DFT results

Formula & System & Functional & Remark & Effective Hubbard correlation energy U of the defect [eV] \\
\hline
hole-induced peroxide defect (self-trapped holes, net charge +2) in amorphous InGaZnO₄ generated by melt quenching at 3 K/ps & on atoms within a few Å of an O site at the top of the valence band, originally bonded to Zn at 1.89 Å, Zn at 1.94 Å, Zn at 1.99 Å, Zn at 2.10 Å & HSE06 (relaxed in HSE06) & a learned potential made the glass; not checked against measurements, and a related check on crystals missed; one site in one model; a lower form of another sort isn't counted & -1.50 \\